Computed values

Formula; System; Theory; Remark; Forward barrier [eV]; Reverse barrier [eV]; Reaction energy (final less initial state) [eV]
SiO2/Si(110) interface; Si dangling bond (backed by three Si, a centre of the Pb family) near the interface, 0.7 Å into the Si from interface 2, total charge 0, reaction: Si• + H2 → Si-H + H; HSE; "one path at one site in one model; the bonds that change differ from those named; the released atom ends up bonded, not free; this method missed its lab check"; 0.96; 0.61; 0.35